DFT results

monoclinic ZrO2 (P21/c), N on O's site, on the O site with 3 Zr neighbours at a mean 2.09 Å, net spin 0 μB at charge +3 and 1 μB at charge +2, in a metastable form at charge +2
functional: DD-r²SCAN
remark: one charge is never the lowest (negative U); the spin is unsure; a lower electronic state was found; one vibration describes it poorly; such values missed their lab check
Huang-Rhys parameter for charge state +3, from the relaxed geometry of charge state +2: 27
1D effective phonon energy ħΩ, charge +3, +3/+2 CCD: 71 meV
Huang-Rhys parameter for charge state +2, from the relaxed geometry of charge state +3: 100
1D effective phonon energy ħΩ, charge +2, +3/+2 CCD: 35 meV

α-CaF2, H interstitial, spin state with total moment 0 μB for defect charge +1 and 1 μB for defect charge 0
functional: HSE06
remark: one charge is never the lowest (negative U); one vibration describes it poorly; from an extrapolated curve; such values missed their lab check
Huang-Rhys parameter for charge state 0, from the relaxed geometry of charge state +1: 150

alpha-quartz SiO2 (P3_221, trigonal), vacancy on the O sublattice complexed with a Mg dopant on a Si site, spin state with total moment 0 μB for defect charge 0 and 1 μB for defect charge -1, metastable form of the defect at charge 0
functional: DD-r²SCAN
remark: it has rearranged away from the named sites; one vibration describes it poorly; such values missed their lab check
Huang-Rhys parameter for charge state 0, from the relaxed geometry of charge state -1: 93
1D effective phonon energy ħΩ, charge 0, 0/-1 CCD: 25 meV
Huang-Rhys parameter for charge state -1, from the relaxed geometry of charge state 0: 85
1D effective phonon energy ħΩ, charge -1, 0/-1 CCD: 34 meV
PL FWHM (0 K, electron capture, initial charge 0): 0.65 eV
full width at half maximum of the emission band at 0 K for hole capture at charge -1: 0.70 eV

4H-SiC, vacancy on the C sublattice complexed with a F dopant on a C site, both on k sites of C, spin moment 0 μB in charge state +1 and 1 μB in charge state 0, metastable in charge state +1
functional: HSE06
remark: one vibration describes it poorly; such values missed their lab check
Huang-Rhys parameter for charge state +1, from the relaxed geometry of charge state 0: 19
1D effective phonon energy ħΩ, charge +1, +1/0 CCD: 28 meV
Huang-Rhys parameter for charge state 0, from the relaxed geometry of charge state +1: 13
1D effective phonon energy ħΩ, charge 0, +1/0 CCD: 37 meV
PL FWHM (0 K, electron capture, initial charge +1): 0.26 eV
full width at half maximum of the emission band at 0 K for hole capture at charge 0: 0.32 eV

beta-Ga2O3 (C2/m), N on O's site next to a vacancy of Ga, on the Ga site with 4 O neighbours at a mean 1.84 Å and the O site with 3 Ga neighbours at a mean 1.87 Å, net spin 0 μB at charge -2 and 1 μB at charge -3
functional: HSE06
remark: one charge is never the lowest (negative U); a lower electronic state was found; the pair isn't bound at some charges; one vibration describes it poorly; such values missed their lab check
Huang-Rhys parameter for charge state -2, from the relaxed geometry of charge state -3: 34
1D effective phonon energy ħΩ, charge -2, -2/-3 CCD: 63 meV
1D effective phonon energy ħΩ, charge -3, -2/-3 CCD: 32 meV

β-Si3N4, H interstitial complexed with a Ge dopant on a Si site, spin state with total moment 0 μB for defect charge +1 and 1 μB for defect charge 0
functional: DD-r²SCAN
remark: it has rearranged away from the named sites; one charge is never the lowest (negative U); one vibration describes it poorly; such values missed their lab check
Huang-Rhys parameter for charge state +1, from the relaxed geometry of charge state 0: 69
1D effective phonon energy ħΩ, charge +1, +1/0 CCD: 46 meV
1D effective phonon energy ħΩ, charge 0, +1/0 CCD: 42 meV
full width at half maximum of the emission band at 0 K for hole capture at charge 0: 0.43 eV

zinc-blende GaAs (F-43m), Zn on Ga's site next to a vacancy of Ga, net spin 2 μB at charge 0 and 1 μB at charge -1
functional: r2SCAN
remark: the same atoms are lower as another defect; it has rearranged away from the named sites; the spin is unsure; one vibration describes it poorly; from an extrapolated curve; such values missed their lab check
Huang-Rhys parameter for charge state 0, from the relaxed geometry of charge state -1: 26

corundum (Al2O3), F dopant on an O site, spin state with total moment 1 μB for defect charge 0 and 0 μB for defect charge -1
functional: HSE06
remark: one charge is never the lowest (negative U); it has rearranged away from the named sites; one vibration describes it poorly; such values missed their lab check
Huang-Rhys parameter for charge state 0, from the relaxed geometry of charge state -1: 69
1D effective phonon energy ħΩ, charge 0, 0/-1 CCD: 35 meV
1D effective phonon energy ħΩ, charge -1, 0/-1 CCD: 37 meV
full width at half maximum of the emission band at 0 K for hole capture at charge -1: 0.73 eV

hexagonal La2O3 (P-3m1), interstitial O, net spin 0 μB at charge 0 and 1 μB at charge -1, in a metastable form at charge 0
functional: HSE06
remark: a lower electronic state was found; one charge is never the lowest (negative U); one vibration describes it poorly; such values missed their lab check
Huang-Rhys parameter for charge state 0, from the relaxed geometry of charge state -1: 48
1D effective phonon energy ħΩ, charge 0, 0/-1 CCD: 59 meV
1D effective phonon energy ħΩ, charge -1, 0/-1 CCD: 17 meV

wurtzite AlN (P63mc), B on Al's site next to a vacancy of N, net spin 1 μB at charge 0 and 0 μB at charge -1
functional: DD-r²SCAN
remark: a lower electronic state was found; one vibration describes it poorly; such values missed their lab check
Huang-Rhys parameter for charge state 0, from the relaxed geometry of charge state -1: 25
1D effective phonon energy ħΩ, charge 0, 0/-1 CCD: 69 meV
Huang-Rhys parameter for charge state -1, from the relaxed geometry of charge state 0: 27
1D effective phonon energy ħΩ, charge -1, 0/-1 CCD: 52 meV
full width at half maximum of the emission band at 0 K for hole capture at charge -1: 0.50 eV

GaN, F interstitial complexed with a vacancy on the Ga sublattice, spin state with total moment 0 μB for defect charge -2 and 1 μB for defect charge -3
functional: DD-r²SCAN
remark: a lower electronic state was found; one charge is never the lowest (negative U); one vibration describes it poorly; from an extrapolated curve; such values missed their lab check
Huang-Rhys parameter for charge state -3, from the relaxed geometry of charge state -2: 130

orthorhombic Si2N2O (Cmc2_1, orthorhombic), F dopant on an O site, spin state with total moment 1 μB for defect charge 0 and 0 μB for defect charge -1, metastable form of the defect at charge 0
functional: r2SCAN
remark: one charge is never the lowest (negative U); it has rearranged away from the named sites; one vibration describes it poorly; such values missed their lab check
Huang-Rhys parameter for charge state 0, from the relaxed geometry of charge state -1: 76
1D effective phonon energy ħΩ, charge 0, 0/-1 CCD: 21 meV
Huang-Rhys parameter for charge state -1, from the relaxed geometry of charge state 0: 77
1D effective phonon energy ħΩ, charge -1, 0/-1 CCD: 40 meV